[r2SCAN+rVV10] GaN(101̄0) with one NH₂ adsorbed at each top-layer Ga site and one H at each top-layer N site, surface N atom (bonded to 2 H and Ga, and to Ga of the adsorbate; donating an H bond to N; level with the adsorbate-free surface's top heavy atom) beside the adsorbed product of the step N-H* + GaMe3 → N-GaMe2* + CH4, surface concentration Γ = 1.01 nm⁻² (remark: the product may have lower forms): smallest bonded N–H distance = 1.02 Å, length of the longest nitrogen–hydrogen bond = 1.04 Å, N-Ga bond distance = 1.93 Å, substrate–adsorbate bond distance d(N–Ga) = 2.03 Å, hydrogen-bond distance from the donated H to the N acceptor = 1.97 Å
[r2SCAN+rVV10] AlN(101̄0) with one NH₂ adsorbed at each top-layer Al site and one H at each top-layer N site, surface N atom (bonded to 2 H and Al, and to Zn of the adsorbate; donating an H bond to N; level with the adsorbate-free surface's top heavy atom) beside the adsorbed product of the step N-H* + ZnEt2 → N-ZnEt* + C2H6, surface concentration Γ = 1.08 nm⁻² (remark: the product may have lower forms): smallest bonded N–H distance = 1.01 Å, length of the longest nitrogen–hydrogen bond = 1.03 Å, N-Al bond distance = 1.86 Å, substrate–adsorbate bond distance d(N–Zn) = 2.07 Å, hydrogen-bond distance from the donated H to the N acceptor = 2.00 Å
[r2SCAN+rVV10] β-Si₃N₄(0001) termination carrying 6.0 NH₂ + 6.0 NH per nm², N atom (in Cl3H5HfN3Ti; bonded to 2 H, Ti and Hf) of the adsorbed product of the step Hf-N-H* + TiCl4 → Hf-N-TiCl3* + HCl (earlier: HfCl4 binds at N-H and loses Cl as HCl, then NH3 replaces the grafted group's Cl with NH2, releasing HCl (three times)), surface concentration Γ = 0.67 nm⁻² (remark: the product may have lower forms): smallest bonded N–H distance = 1.01 Å, length of the longest nitrogen–hydrogen bond = 1.02 Å, N-Ti bond distance = 2.09 Å, N-Hf bond distance = 2.23 Å, z coordinate relative to the highest non-hydrogen atom of the slab without adsorbate = 1.9 Å